First-principles data

L21 TmAg2In; DFT (PBE); density of states within about 0.2 eV of the Fermi energy: 3.380 states/eV per atom; mean carrier speed at the Fermi energy: 1.020 10⁵ m/s; DOS spin polarization near EF: -86.10 %; highest spin moment of any atom: 1.343 μB